- Ni(111) (clean surface), ordered monolayer of the thiol C8H18S (R-SH → RS* + ½ H2, R = octyl), 5.5 molecules/nm², 2 per cell: optB88-vdW on rev-vdW-DF2 geometries (remark: not checked against measurements) reaction energy per molecule relative to the uncoated surface and gas-phase molecules (negative = favorable) -2.50 eV
- α-quartz SiO₂(0001) surface with a geminal silanol density of 9.7 nm⁻², ordered monolayer of the silanetriol C7H10O3Si (O-H* + R-Si(OH)3 → O-Si(OH)2R* + H2O, R = benzyl), 4.87 molecules/nm², 2 per cell: optB88-vdW on rev-vdW-DF2 geometries (remark: not checked against measurements; the silanes aren't cross-linked; includes a rearrangement of the surface) reaction energy per molecule relative to the uncoated surface and gas-phase molecules (negative = favorable) -0.99 eV
- unmodified TiC (100) surface, ordered monolayer of the thiol C4H10S (R-SH → RS* + ½ H2, R = butyl), 3.57 molecules/nm², 1 per cell: BEEF-vdW on rev-vdW-DF2 geometries (remark: not checked against measurements) reaction energy per molecule relative to the uncoated surface and gas-phase molecules (negative = favorable) -0.68 eV, φ (uncoated substrate) 4.66 eV
- clean wurtzite ZnO(10-10), ordered monolayer of the phosphonic acid C6H7O3P (R-PO(OH)2 → RPO3H* + H*, R = phenyl, H* on a surface anion), 2.98 molecules/nm², 1 per cell: rev-vdW-DF2 (remark: not checked against measurements) reaction energy per molecule relative to the uncoated surface and gas-phase molecules (negative = favorable) -3.52 eV, area-normalized reaction energy with respect to the uncoated substrate and the vapor (negative values favorable) -10.5 eV/nm²
- bare CoSi2(111), ending in a Si-Co-Si trilayer, ordered monolayer of the carboxylic acid C5H10O2 (R-COOH → RCOO* + ½ H2, R = butyl), 5.47 molecules/nm², 2 per cell: rev-vdW-DF2 (remark: not checked against measurements; includes a rearrangement of the surface) reaction energy per molecule relative to the uncoated surface and gas-phase molecules (negative = favorable) -1.00 eV, area-normalized reaction energy with respect to the uncoated substrate and the vapor (negative values favorable) -5.5 eV/nm²
- Ag(111) (clean surface), ordered monolayer of the phosphonic acid C6H6F9O3P (R-PO(OH)2 → RPO3H* + ½ H2, R = 1H,1H,2H,2H-perfluorohexyl), 2.32 molecules/nm², 1 per cell: optB88-vdW on rev-vdW-DF2 geometries (remark: not checked against measurements) reaction energy per molecule relative to the uncoated surface and gas-phase molecules (negative = favorable) -1.80 eV
- clean rutile TiO₂(110), ordered monolayer of the phosphonic acid C11H26NO3P (R-PO(OH)2 → RPO3H* + H*, R = 11-aminoundecyl, H* on a surface anion), 2.61 molecules/nm², 1 per cell: rev-vdW-DF2 (remark: not checked against measurements; sensitive to the slab's thickness) reaction energy per molecule relative to the uncoated surface and gas-phase molecules (negative = favorable) -3.48 eV, area-normalized reaction energy with respect to the uncoated substrate and the vapor (negative values favorable) -9.1 eV/nm²
- Ir(111) (clean surface), ordered monolayer of the carboxylic acid C12H22O2 (R-COOH → RCOO* + ½ H2, R = undec-10-enyl), 4.49 molecules/nm², 2 per cell: BEEF-vdW on rev-vdW-DF2 geometries (remark: not checked against measurements; a thicker slab probably binds a little more strongly) reaction energy per molecule relative to the uncoated surface and gas-phase molecules (negative = favorable) -1.07 eV
- bare Cu(110), ordered monolayer of the amine C10H6F17N (R-NH2 → RNH2*, R = 1H,1H,2H,2H-perfluorodecyl), 2.79 molecules per nm², 1 per cell: BEEF-vdW on rev-vdW-DF2 geometries (remark: not checked against measurements; a thicker slab binds a little more weakly) reaction energy per molecule relative to the uncoated surface and gas-phase molecules (negative = favorable) -1.32 eV
- unmodified RuO₂ (110) surface, ordered monolayer of the phosphonic acid C12H27O3P (R-PO(OH)2 → RPO3H* + H*, R = dodecyl, H* on a surface anion), 2.55 molecules/nm², 1 per cell: r²SCAN+rVV10 on rev-vdW-DF2 geometries (remark: not checked against measurements; r2SCAN+rVV10's magnetism here may be an artefact; without spin, though the layer may be magnetic) reaction energy per molecule relative to the uncoated surface and gas-phase molecules (negative = favorable) -4.70 eV
- bare Au(111), ordered monolayer of the phosphonic acid C11H25O3P (R-PO(OH)2 → RPO3H* + ½ H2, R = undecyl), 3.43 molecules per nm², 1 per cell: r²SCAN+rVV10 on rev-vdW-DF2 geometries (remark: not checked against measurements; without the herringbone reconstruction) reaction energy per molecule relative to the uncoated surface and gas-phase molecules (negative = favorable) -1.37 eV, φ (uncoated substrate) 5.26 eV
- unmodified GaN (10-10) surface, ordered monolayer of the phosphonic acid C12H11O3P (R-PO(OH)2 → RPO3H* + H*, R = biphenyl-4-yl, H* on a surface anion), 2.43 molecules/nm², 2 per cell: BEEF-vdW on rev-vdW-DF2 geometries (remark: not checked against measurements; protons moved, so the layer isn't quite the equation's product) reaction energy per molecule relative to the uncoated surface and gas-phase molecules (negative = favorable) -5.17 eV
- clean rutile SnO₂(110), ordered monolayer of the alcohol C4H10O (R-OH → RO* + H*, R = butyl, H* on a surface anion), 2.33 molecules/nm², 1 per cell: optB88-vdW on rev-vdW-DF2 geometries (remark: not checked against measurements; sensitive to the slab's thickness) reaction energy per molecule relative to the uncoated surface and gas-phase molecules (negative = favorable) -2.29 eV
- Al(111) (clean surface), ordered monolayer of the phosphonic acid C11H25O4P (R-PO(OH)2 → RPO3H* + ½ H2, R = 11-hydroxyundecyl), 3.63 molecules/nm², 1 per cell: optB88-vdW on rev-vdW-DF2 geometries (remark: not checked against measurements; a thicker slab binds a little more weakly) reaction energy per molecule relative to the uncoated surface and gas-phase molecules (negative = favorable) -3.98 eV
- unmodified TiN (100) surface, ordered monolayer of the carboxylic acid C12H25NO2 (R-COOH → RCOO* + ½ H2, R = 11-aminoundecyl), 3.2 molecules/nm², 2 per cell: rev-vdW-DF2 (remark: not checked against measurements) reaction energy per molecule relative to the uncoated surface and gas-phase molecules (negative = favorable) -3.16 eV, area-normalized reaction energy with respect to the uncoated substrate and the vapor (negative values favorable) -10.1 eV/nm², φ (uncoated substrate) 3.18 eV
- unmodified NiAl (110) surface, ordered monolayer of the phosphonic acid C11H26NO3P (R-PO(OH)2 → RPO3H* + ½ H2, R = 11-aminoundecyl), 4.33 molecules/nm², 1 per cell: BEEF-vdW on rev-vdW-DF2 geometries (remark: not checked against measurements) reaction energy per molecule relative to the uncoated surface and gas-phase molecules (negative = favorable) -2.89 eV, φ (uncoated substrate) 4.93 eV
- Si(110), with one H on each top Si atom, ordered monolayer of the alkene C14H28 (Si-H* + R-CH=CH2 → Si-CH2CH2R*, R = dodecyl), 3.19 molecules per nm², 2 per cell: BEEF-vdW on rev-vdW-DF2 geometries (remark: not checked against measurements) reaction energy per molecule relative to the uncoated surface and gas-phase molecules (negative = favorable) -1.86 eV
- bare W(110), ordered monolayer of the carboxylic acid C7HF5O2 (R-COOH → RCOO* + ½ H2, R = pentafluorophenyl), 3.54 molecules per nm², 2 per cell: BEEF-vdW on rev-vdW-DF2 geometries (remark: not checked against measurements; a carboxylate has bent over, and binds through its carbon too) reaction energy per molecule relative to the uncoated surface and gas-phase molecules (negative = favorable) -2.21 eV
- Pt(111) (clean surface), ordered monolayer of the carboxylic acid C7H5F9O2 (R-COOH → RCOO* + ½ H2, R = 1H,1H,2H,2H-perfluorohexyl), 2.5 molecules/nm², 1 per cell: rev-vdW-DF2 (remark: not checked against measurements) reaction energy per molecule relative to the uncoated surface and gas-phase molecules (negative = favorable) -0.68 eV, area-normalized reaction energy with respect to the uncoated substrate and the vapor (negative values favorable) -1.7 eV/nm², φ (uncoated substrate) 5.97 eV
- unmodified AlN (10-10) surface, ordered monolayer of the carboxylic acid C7H6O2 (R-COOH → RCOO* + H*, R = phenyl, H* on a surface anion), 2.59 molecules/nm², 2 per cell: r²SCAN+rVV10 on rev-vdW-DF2 geometries (remark: not checked against measurements) reaction energy per molecule relative to the uncoated surface and gas-phase molecules (negative = favorable) -5.11 eV
- Rh(111) (clean surface), ordered monolayer of the thiol C7H8S (R-SH → RS* + ½ H2, R = benzyl), 4.6 molecules/nm², 2 per cell: BEEF-vdW on rev-vdW-DF2 geometries (remark: not checked against measurements) reaction energy per molecule relative to the uncoated surface and gas-phase molecules (negative = favorable) -1.63 eV, φ (uncoated substrate) 5.36 eV
- Re(0001) (clean surface), ordered monolayer of the carboxylic acid C9H18O2 (R-COOH → RCOO* + ½ H2, R = octyl), 5.08 molecules/nm², 1 per cell: r²SCAN+rVV10 on rev-vdW-DF2 geometries (remark: not checked against measurements) reaction energy per molecule relative to the uncoated surface and gas-phase molecules (negative = favorable) -2.18 eV, φ (uncoated substrate) 5.16 eV
- bare Nb(110), ordered monolayer of the carboxylic acid C7H6O2 (R-COOH → RCOO* + ½ H2, R = phenyl), 3.72 molecules per nm², 2 per cell: BEEF-vdW on rev-vdW-DF2 geometries (remark: not checked against measurements; a carboxylate has bent over, and binds through its carbon too) reaction energy per molecule relative to the uncoated surface and gas-phase molecules (negative = favorable) -2.75 eV
- unmodified RuAl (110) surface, ordered monolayer of the carboxylic acid C12H25NO2 (R-COOH → RCOO* + ½ H2, R = 11-aminoundecyl), 3.19 molecules/nm², 2 per cell: optB88-vdW on rev-vdW-DF2 geometries (remark: not checked against measurements; r2SCAN+rVV10's magnetism here may be an artefact) reaction energy per molecule relative to the uncoated surface and gas-phase molecules (negative = favorable) -2.67 eV